Crystal & Symmetry & Case & Theory & Result \\
\hline
TiCoPd$_{3}$Si$_{10}$ & #160 & - & AM05 & density of states within about 0.4 eV of the Fermi level 0.417 states/eV per atom \\
Ta$_{5}$NbC$_{2}$N$_{4}$ & #8 & +3% uniaxial strain parallel to [001] & PBEsol & density of states within about 0.4 eV of the Fermi level 0.237 states/eV per atom \\
Zr$_{5}$SnN$_{6}$ & #12 & - & PBEsol & density of states within about 0.4 eV of the Fermi level 0.338 states/eV per atom \\
Hf5NbCN5 & P3m1 & at 8 GPa & r²SCAN & density of states within about 0.4 eV of the Fermi level 0.282 states/eV per atom \\
SrPbRu$_{2}$O$_{6}$ & #44 & - & LDA & density of states within about 0.4 eV of the Fermi level 0.709 states/eV per atom; spin polarisation near the Fermi level -12.35 %; largest spin moment on one atom 0.922 μB \\
Ru$_{2}$CoNiSi$_{8}$ & #8 & -1% uniaxial strain parallel to [001] & PBEsol & density of states within about 0.4 eV of the Fermi level 0.297 states/eV per atom; energy relative to the unstrained cell 0.763 meV/atom; uniaxial stress, positive in tension -1.843 GPa \\
Pt$_{3}$In$_{2}$ & #194 & -2.25% uniaxial strain parallel to [0001] & LAK & density of states within about 0.4 eV of the Fermi level 0.211 states/eV per atom; energy relative to the unstrained cell 4.270 meV/atom; uniaxial stress, positive in tension -3.352 GPa \\
Ta$_{3}$Ti$_{2}$WN$_{6}$ & #143 & under biaxial strain of +2.4% in the (0001) plane, other dimensions fixed & PBE & density of states within about 0.4 eV of the Fermi level 0.150 states/eV per atom; energy relative to the unstrained cell 26.58 meV/atom; mean in-plane stress, positive in tension 15.38 GPa \\